Computed values

Within PET-MAD-S 1.6 (machine-learned potential), a freestanding sheet of ZnCl₂ (zinc chloride) (+1% in-plane biaxial strain) is found to have an energy relative to the unstrained structure of 1.446 meV atom⁻¹ and a mean in-plane 2D stress (positive = tensile) of 0.619 N/m.
orthorhombic ordered W₀.₅Mo₀.₅O₃ [Cmcm, #63] (ordered, space group Cmcm, 100% unlike pairs) was studied in PBEsol, where its density ρ equals 5.620 g/cm3, its mean NN distance equals 1.810 Å, its lattice parameter a equals 7.511 Å, its cell parameter along the b axis equals 7.916 Å and its lattice constant c equals 7.470 Å.
orthorhombic VMo₂IrO₈ (vanadium molybdenum iridium oxide) [Imm2, #44] (pressure: 10 GPa) was studied in r²SCAN, where its electronic density of states near the Fermi level (within about 0.4 eV) equals 0.322 states/eV per atom.
monoclinic RuCo₄Si₁₀ (ruthenium cobalt silicide) [C2/m, #12] (pressure: 2 GPa) was studied in PBE, where its calculated band gap E_g equals 0.00 eV.
hexagonal ordered In₀.₅Ga₀.₅Te [P6̄m2, #187] was studied in PET-OMat-S+D3(BJ) (machine-learned potential), where its frequency of the lowest Γ-point optical mode (negative values denote imaginary frequencies) equals 19.36 cm-1.
Li5CrSi2O8 [C2] was studied in PBE+U, where its net magnetization equals 0.19 μB per atom.
FeNiB2 [Imma] (+1.5% biaxial strain in the (001) plane) was studied in PBE, where its net magnetization equals 0.20 μB per atom.
monoclinic Re1 Se2 Sn1 Te2 [Pm, #6] (pressure: 1.5 GPa) was studied in rev-vdW-DF2, where its V/N equals 24.7 Å³ per atom.
Within MACE-MPA-0 (machine-learned potential), tetragonal intermetallic V₂MnFe [P4/mmm, #123] is found to have a V/N of 11.8 Å³ per atom.
Within PBEsol, Y2InPb5 [I4/mmm] (remark: doubtful: it includes the strain energy of another functional's geometry) is found to have a ΔE_f of -0.34 eV/atom.
Within PBE, a sheet of CrPS4 (+0.5% biaxial strain in its plane) is found to have an E_vac − E_CBM of 5.04 eV.
SnGe [F-43m] was studied in LDA, where its lattice parameter a equals 6.057 Å, its density ρ equals 5.718 g/cm3 and its mean NN distance equals 2.623 Å.